Simulation summary

amorphous In-Ga-O with In:Ga = 1:2, Ga atom (bonded to 4 O; to 5 O without the defect; 3.11 Å from the defect) at interstitial H (charge -1; as a hydroxyl; nearest metals Ga at 2.4 Å, In at 2.6 Å, Ga at 2.7 Å, Ga at 2.8 Å and Ga at 3.1 Å) | LAK on r2SCAN geometries (remark: such values missed their lab check; a learned potential made the glass; metals trap two of the electrons, and in HSE06 such forms are almost never as stable as charge +1; includes a lasting rearrangement of the glass) | quadrupole coupling C_Q of ⁷¹Ga: 15.7 MHz
amorphous Ga-Zn-O with Ga:Zn = 1:1, Ga atom (bonded to 5 O; 3.48 Å from the defect) at interstitial H (charge -1; as H on metal; nearest metals Ga at 1.5 Å, Zn at 2.8 Å, Zn at 2.9 Å, Ga at 3.1 Å and Ga at 3.2 Å) | r2SCAN (remark: such values missed their lab check; a learned potential made the glass; usually not the lowest form at this charge) | quadrupole coupling C_Q of ⁷¹Ga: -4.1 MHz | field-gradient asymmetry η: 0.36
amorphous In-Ga-O with In:Ga = 1:5, Ga atom (bonded to 4 O; to 5 O without the defect; 1.67 Å from the defect) at an O vacancy (charge +2; the missing O was bonded to 2 In and 2 Ga; nearest metals Ga at 1.7 Å, Ga at 2.2 Å, In at 2.5 Å, In at 2.9 Å and Ga at 3.1 Å) | r2SCAN (remark: such values missed their lab check; a learned potential made the glass; includes a lasting rearrangement of the glass; the sign means little, as η is near 1) | quadrupole coupling C_Q of ⁷¹Ga: 21.2 MHz | field-gradient asymmetry η: 0.94
amorphous Ga-Zn oxide (Ga:Zn = 2:1), Ga atom (with a share of the trapped electrons; neighbours O at 1.88, 1.92 and 2.06 Å; nearest metal Zn at 2.41 Å; 2.23 Å from the defect) at an O vacancy (charge 0; the missing O was bonded to 2 Ga and 2 Zn; nearest metals Zn at 2.1 Å, Ga at 2.2 Å, Ga at 2.2 Å, Zn at 2.3 Å and Ga at 3.5 Å) | HSE06 on r2SCAN geometries (remark: such values missed their lab check; a learned potential made the glass) | quadrupole coupling C_Q of ⁷¹Ga: 31.5 MHz | field-gradient asymmetry η: 0.83
a-In–Ga–Zn–O with cation ratio In:Ga:Zn = 3:2:1, Ga atom (bonded to 4 O; 3.77 Å from the defect) at an O vacancy holding one H (charge +1; as H on metal; the missing O was bonded to 2 In and 1 Ga; nearest metals Ga at 1.8 Å, In at 2.2 Å, In at 2.3 Å, In at 3.6 Å and Ga at 3.7 Å) | LAK on r2SCAN geometries (remark: such values missed their lab check; a learned potential made the glass) | quadrupole coupling C_Q of ⁷¹Ga: 6.2 MHz
amorphous Ga₂O₃ (a-Ga₂O₃), Ga atom (bonded to 4 O; 3.27 Å from the defect) at an O vacancy holding one H (charge +1; as H on metal; the missing O was bonded to 3 Ga; nearest metals Ga at 2.0 Å, Ga at 2.0 Å, Ga at 2.2 Å, Ga at 3.1 Å and Ga at 3.3 Å) | HSE06 on r2SCAN geometries (remark: such values missed their lab check; a learned potential made the glass) | quadrupole coupling C_Q of ⁷¹Ga: 17.1 MHz
a-In–Ga–Zn–O with cation ratio In:Ga:Zn = 1:4:1, Ga atom (bonded to 5 O; 3.22 Å from the defect) at interstitial H (charge -1; as a hydroxyl; nearest metals Ga at 2.5 Å, Ga at 2.5 Å, Ga at 2.7 Å, Ga at 2.9 Å and Zn at 2.9 Å) | r2SCAN (remark: such values missed their lab check; a learned potential made the glass; metals trap two of the electrons, and in HSE06 such forms are almost never as stable as charge +1; includes a lasting rearrangement of the glass) | quadrupole coupling C_Q of ⁷¹Ga: 10.7 MHz | field-gradient asymmetry η: 0.55
a-In–Ga–Zn–O with cation ratio In:Ga:Zn = 1:2:1, Ga atom (bonded to 4 O; 3.48 Å from the defect) at interstitial H (charge -1; as H on metal; nearest metals Ga at 1.5 Å, Ga at 2.6 Å, Ga at 2.8 Å, Ga at 3.4 Å and Zn at 3.4 Å) | HSE06 on r2SCAN geometries (remark: such values missed their lab check; a learned potential made the glass; usually not the lowest form at this charge; includes a lasting rearrangement of the glass) | quadrupole coupling C_Q of ⁷¹Ga: 12.5 MHz
amorphous In-Ga-O with In:Ga = 2:1, Ga atom (bonded to 4 O; to 6 O without the defect; 2.61 Å from the defect) at an O vacancy (charge +2; the missing O was bonded to 3 Ga; nearest metals Ga at 2.2 Å, Ga at 2.5 Å, Ga at 2.6 Å, Ga at 2.8 Å and Ga at 3.1 Å) | HSE06 on r2SCAN geometries (remark: such values missed their lab check; a learned potential made the glass; the structure isn't a minimum in HSE06) | quadrupole coupling C_Q of ⁷¹Ga: 26.7 MHz
amorphous In-Ga-O with In:Ga = 1:1, Ga atom (bonded to 4 O; 3.32 Å from the defect) at an O vacancy holding two H (charge 0; as two H on metals; the missing O was bonded to 3 In and 1 Ga; nearest metals In at 1.9 Å, In at 2.1 Å, Ga at 2.4 Å, In at 2.5 Å and In at 3.9 Å) | LAK on r2SCAN geometries (remark: such values missed their lab check; a learned potential made the glass) | quadrupole coupling C_Q of ⁷¹Ga: -26.3 MHz
amorphous In-Ga-Zn oxide (In:Ga:Zn = 2:3:1), Ga atom (bonded to 4 O at 1.81 to 1.85 Å), defect-free, quenched sample 7 | LAK on r2SCAN geometries (remark: such values missed their lab check; a learned potential made the glass) | quadrupole coupling C_Q of ⁷¹Ga: 17.1 MHz
amorphous InGaZnO₄ (a-InGaZnO₄), Ga atom (with a share of the trapped electrons; neighbours O at 1.83, 1.86 and 1.87 Å; nearest metal In at 2.75 Å; 1.43 Å from the defect) at an O vacancy with one H 4.0 Å away (charge -1; as H on metal; the missing O was bonded to 1 In, 1 Ga and 1 Zn; the metals nearest to the vacant site are Ga at 1.4 Å, In at 1.7 Å, Zn at 2.2 Å, Zn at 3.3 Å and In at 3.5 Å) | HSE06 on r2SCAN geometries (remark: such values missed their lab check; a learned potential made the glass; metals trap two of the electrons, and in HSE06 such forms are almost never as stable as charge +1) | quadrupole coupling C_Q of ⁷¹Ga: -12.5 MHz | field-gradient asymmetry η: 0.43
a-In–Ga–Zn–O with cation ratio In:Ga:Zn = 1:1:2, Ga atom (bonded to 4 O; 3.96 Å from the defect) at an O vacancy (charge +2; the missing O was bonded to 4 Zn; nearest metals Zn at 2.2 Å, Zn at 2.5 Å, Zn at 2.6 Å, Ga at 3.3 Å and Ga at 3.6 Å) | LAK on r2SCAN geometries (remark: such values missed their lab check; a learned potential made the glass) | quadrupole coupling C_Q of ⁷¹Ga: 16.5 MHz
amorphous Ga-Zn oxide (Ga:Zn = 5:1), Ga atom (bonded to 4 O; 3.96 Å from the defect) at an O vacancy with one H 2.2 Å away (charge -1; as H on metal; the missing O was bonded to 2 Ga and 1 Zn; the metals nearest to the vacant site are Ga at 1.4 Å, Ga at 1.6 Å, Zn at 2.4 Å, Ga at 2.7 Å and Zn at 3.1 Å) | LAK on r2SCAN geometries (remark: such values missed their lab check; a learned potential made the glass; metals trap two of the electrons) | quadrupole coupling C_Q of ⁷¹Ga: -24.5 MHz
amorphous Ga-Zn oxide (Ga:Zn = 1:5), Ga atom (neighbours O at 1.81, 1.86, 1.91, 2.07 and 2.15 Å; nearest metal Ga at 2.79 Å; 2.67 Å from the defect) at interstitial H (charge +1; as a hydroxyl; nearest metals Zn at 2.5 Å, Zn at 2.5 Å, Ga at 2.7 Å, Zn at 2.9 Å and Zn at 3.3 Å) | HSE06 on r2SCAN geometries (remark: such values missed their lab check; a learned potential made the glass) | quadrupole coupling C_Q of ⁷¹Ga: 24.1 MHz | field-gradient asymmetry η: 0.30
a-In–Ga–Zn–O with cation ratio In:Ga:Zn = 3:1:1, Ga atom (bonded to 4 O; 2.89 Å from the defect) at an O vacancy with one H 2.9 Å away (charge -1; as H on metal; the missing O was bonded to 2 In, 1 Ga and 1 Zn; the metals nearest to the vacant site are In at 1.4 Å, Ga at 1.7 Å, In at 2.5 Å, Zn at 2.5 Å and In at 3.6 Å) | HSE06 on r2SCAN geometries (remark: such values missed their lab check; a learned potential made the glass; metals trap two of the electrons, and in HSE06 such forms are almost never as stable as charge +1) | quadrupole coupling C_Q of ⁷¹Ga: -20.8 MHz